Computed values

Crystal  Space group  Case  Method  Remark  Result
HfLaO6Sb  P312  -  r²SCAN  -  mean La on-site force constant 143 N/m; mean Hf on-site force constant 382 N/m; mean Sb on-site force constant 590 N/m; mean O on-site force constant 204 N/m
Si  Ia-3  holes  r2SCAN + SOC  The undoped crystal's own electrons and holes change the coefficient by 10 μV/K or more up to 10²⁰ per cm³ at 300 K, up to 10²⁰ at 600 K and up to 10²⁰ at 900 K, and the second set's often at heavier doping and lower temperature too. Those values, of which some even have their sign reversed, hang on the overlap, and on giving electrons and holes the same relaxation time. r2SCAN can close a real gap. HSE06 gives these bands no gap  absolute Seebeck coefficient S(T = 600 K) at doping level N = 1e+18 cm⁻³ -4 μV/K; absolute Seebeck coefficient S(T = 600 K) at doping level N = 1e+19 cm⁻³ 2 μV/K; absolute Seebeck coefficient S(T = 600 K) at doping level N = 1e+20 cm⁻³ 53 μV/K; absolute Seebeck coefficient S(T = 600 K) at doping level N = 1e+21 cm⁻³ 57 μV/K
Bi2Se4Sn  R-3m  n-type carriers  r2SCAN + SOC  The undoped crystal's own electrons and holes change the coefficient by 10 μV/K or more up to 10¹⁸ per cm³ at 300 K, up to 10¹⁹ at 600 K and up to 10²⁰ at 900 K, and the second set's often at heavier doping and lower temperature too. Those values, of which some even have their sign reversed, hang on the gap, and on giving electrons and holes the same relaxation time. r2SCAN usually makes a gap too narrow. HSE06 gives these bands a gap of 0.20 eV  absolute Seebeck coefficient S(T = 900 K) at doping level N = 1e+18 cm⁻³ 54 μV/K; absolute Seebeck coefficient S(T = 900 K) at doping level N = 1e+19 cm⁻³ 31 μV/K; absolute Seebeck coefficient S(T = 900 K) at doping level N = 1e+20 cm⁻³ -88 μV/K
CrS6V2  P2/c  evaluated at temperature T = 600 K  r2SCAN+rVV10  -  median speed of heat-carrying phonons along the lowest-κ direction 2.0 km s⁻¹; median relaxation time of heat-carrying phonons along the lowest-κ direction 17 ps
BaZn5  Cmcm  -  r²SCAN  -  mean Ba on-site force constant 63 N/m; mean Zn on-site force constant 73 N/m
Cs4O4Ru  C2/m  evaluated at temperature T = 300 K  r2SCAN+rVV10  -  phonon frequency below which 50% of the heat is carried 34 cm-1; phonon frequency below which 90% of the heat is carried 280 cm-1
Zn2GeSiAs4  I-4  -  r²SCAN  -  root-mean-square displacement of Zn along one axis at 0 K 0.047 Å; root-mean-square displacement of Ge along one axis at 0 K 0.040 Å; root-mean-square displacement of Si along one axis at 0 K 0.048 Å; root-mean-square displacement of As along one axis at 0 K 0.040 Å
ordered AgGaTe0.5S1.5  C2  p-type carriers  HSE06 + SOC  -  absolute Seebeck coefficient S(T = 900 K) at doping level N = 1e+18 cm⁻³ 765 μV/K; absolute Seebeck coefficient S(T = 900 K) at doping level N = 1e+19 cm⁻³ 567 μV/K; absolute Seebeck coefficient S(T = 900 K) at doping level N = 1e+20 cm⁻³ 371 μV/K; absolute Seebeck coefficient S(T = 900 K) at doping level N = 1e+21 cm⁻³ 188 μV/K
silver(III) oxide  Fdd2  evaluated at temperature T = 300 K  r²SCAN  -  lattice thermal conductivity along the a axis 34 W/m-K; lattice thermal conductivity along the b axis 24 W/m-K; lattice thermal conductivity along [001] 13 W/m-K
BaPt2S4  P21/m  -  r2SCAN + SOC  The undoped crystal's own electrons and holes change the coefficient by 10 μV/K or more up to 10¹⁸ per cm³ at 900 K, and the second set's often at heavier doping and lower temperature too. Those values hang on the gap, and on giving electrons and holes the same relaxation time. r2SCAN usually makes a gap too narrow. HSE06 gives these bands a gap of 2.12 eV  undoped electrical conductivity over relaxation time at 900 K 0.0022 ×10¹⁸ per Ω m s
AmOBr  P4/nmm  -  r2SCAN+rVV10  -  magnetic moment 2.00 μB/atom
MnP-type PdSi  Pnma  at 300 K  r²SCAN  -  median mean free path of heat-carrying phonons 37 nm; median v_g (heat carriers) 2.7 km s⁻¹; thermal-conductivity-weighted median phonon lifetime 13 ps